## RbSO2H (space group C2/m), neutral Rb vacancy (5-fold site), 40-atom cell, from the pure elements
GGA-PBEsol results
remark: doubtful: the cell isn't fully relaxed
formation energy E_f: 4.03 eV

## NiNb₃Ta₂ (space group R3̄m, rhombohedral)
r²SCAN results
lattice constant a: 5.265 Å
lattice constant c: 12.83 Å
density: 11.31 g/cm3
mean distance to the closest neighbouring atom: 2.758 Å
average bond length from Nb to its 6 closest atoms: 2.630 Å